regular Si-Si bond with added OH near the interface of nitrided SiO2 on Si(001), 1.2 Å from interface 1 on the Si side by HSE06 (remark: one site in one model; a lower structure may be missing; not checked against measurements) → passivation energy relative to molecular O2 and H2, E_F at Si mid-gap, negative when exothermic -2.91 eV, passivation reaction energy ΔE_r (products minus reactants, H2O source, 1/2 H2 by-product, E_F at mid-gap of Si) -0.29 eV
a Ga dangling bond (backed by three N) with added OH near the interface of SiO2 on the polar faces of Al0.25Ga0.75N, 0.6 Å into the Al0.25Ga0.75N from interface 1, the metal face, (0001), of Al0.25Ga0.75N against SiO2 by r2SCAN (remark: one site in one model; the site was built around H, so may be tight; a lower structure may be missing; the passivant also bonds to other atoms; not checked against measurements) → ΔE_pass vs. O2 and H2 molecules, Fermi level at the Al0.25Ga0.75N midgap (exothermic < 0) -3.38 eV, energy of passivation by H2O with release of 1/2 H2 (exothermic if negative), Fermi level at mid-gap of Al0.25Ga0.75N -0.89 eV